Computed values

cubic SrSnO$_3$ (space group Pm$\bar{3}$m, No. 221) was studied in DFT (r2SCAN) (remark: the crystal is unstable), where its ΔE for O$_2$ release equals 5.97 eV per molecule. Within DFT (r2SCAN), Li4Sn3O8 (space group R-3m) (remark: the crystal is unstable) is found to have a ΔE for O$_2$ release of 4.77 eV per molecule.